Calculated properties

Q: What does r2SCAN + defect scattering theory give for the point defect Rh_Al in copper dialuminide (space group I4/mcm) (remark: not checked against measurements)?
A: The direction-averaged residual resistivity per atomic percent in the dilute limit is 12.1 μΩ cm per at.%, the Δρ0,a/c in the dilute limit is 12.8 μΩ cm per at.% and the out-of-plane (c-axis) residual resistivity per at.%, dilute limit is 10.6 μΩ cm per at.%.

Q: What does r2SCAN + defect scattering theory give for interstitial O in Os2Al3 (space group I4/mmm) (remark: not checked against measurements; spin-orbit coupling would change it)?
A: The direction-averaged residual resistivity per atomic percent in the dilute limit is 53.5 μΩ cm per at.%, the Δρ0,a/c in the dilute limit is 30.0 μΩ cm per at.% and the out-of-plane (c-axis) residual resistivity per at.%, dilute limit is 101 μΩ cm per at.%.

Task: estimate the RPBE + defect scattering theory result for the point defect O_i in cobalt disilicide (space group Fm-3m) (remark: not checked against measurements).
Answer: dρ_0/dc (c → 0) 8.33 μΩ cm per at.%

Q: What does RPBE + defect scattering theory give for Cl on Zr's site in Al3Zr (space group Pm-3m) (remark: not checked against measurements)?
A: The dρ_0/dc (c → 0) is 9.32 μΩ cm per at.%.

Q: What does RPBE + defect scattering theory give for the point defect v_Al in Al6Re (space group Cmcm) (8e sublattice of Al) (remark: not checked against measurements; only the initial slope, as a whole at.% may add far less; may not be converged with the cell's size)?
A: The direction-averaged residual resistivity per atomic percent in the dilute limit is 46.8 μΩ cm per at.%.

Task: estimate the PBEsol + defect scattering theory result for the point defect Co_Cu in CuAl (space group C2/m) (Cu(4i) site with dNN = 2.49 Å (to Al), cell angle β = 125°) (remark: not checked against measurements).
Answer: direction-averaged residual resistivity per atomic percent in the dilute limit 4.93 μΩ cm per at.%

Task: estimate the RPBE + defect scattering theory result for the point defect v_Al in Al3Ni (space group Pnma) (Al 4c site) (remark: not checked against measurements).
Answer: direction-averaged residual resistivity per atomic percent in the dilute limit 24.8 μΩ cm per at.%

Q: What does RPBE + defect scattering theory give for the point defect Hf_Al in ruthenium aluminide (space group Pm-3m) (remark: not checked against measurements)?
A: The dρ_0/dc (c → 0) is 3.59 μΩ cm per at.%.

Q: What does RPBE + defect scattering theory give for the point defect Cr_Ir in iridium (space group Fm-3m) (remark: spin-orbit coupling would change it; it's magnetic in only some functionals)?
A: The dρ_0/dc (c → 0) is 1.39 μΩ cm per at.%.

Task: estimate the LAK + defect scattering theory result for the point defect P_i in nickel monosilicide (space group Pnma) (remark: not checked against measurements; a host atom left its site as it relaxed).
Answer: direction-averaged residual resistivity per atomic percent in the dilute limit 31.5 μΩ cm per at.%

Q: What does RPBE + defect scattering theory give for Cl on Al's site in Mo3Al (space group Pm-3n) (remark: not checked against measurements)?
A: The dρ_0/dc (c → 0) is 23.7 μΩ cm per at.%.

Task: estimate the LAK + defect scattering theory result for the point defect P_Al in aluminum (space group Fm-3m).
Answer: dρ_0/dc (c → 0) 2.58 μΩ cm per at.%

Q: What does LAK + defect scattering theory give for the point defect Ta_Ni in nickel monoaluminide (space group Pm-3m) (remark: not checked against measurements)?
A: The dρ_0/dc (c → 0) is 21.3 μΩ cm per at.%.

Task: estimate the r2SCAN + defect scattering theory result for Al vacancy in Al2Sc (space group Fd-3m) (remark: not checked against measurements).
Answer: dρ_0/dc (c → 0) 24.2 μΩ cm per at.%

Q: What does PBEsol + defect scattering theory give for the point defect F_Al in rhodium aluminide (space group Pm-3m) (remark: not checked against measurements; may not be converged with the cell's size)?
A: The dρ_0/dc (c → 0) is 10.1 μΩ cm per at.%.

Q: What does r2SCAN + defect scattering theory give for interstitial H in ZrSi2 (space group Cmcm) (remark: not checked against measurements)?
A: The direction-averaged residual resistivity per atomic percent in the dilute limit is 4.31 μΩ cm per at.%, the Δρ0,a/c in the dilute limit is 2.47 μΩ cm per at.%, the Δρ0,b/c in the dilute limit is 8.03 μΩ cm per at.% and the out-of-plane (c-axis) residual resistivity per at.%, dilute limit is 2.43 μΩ cm per at.%.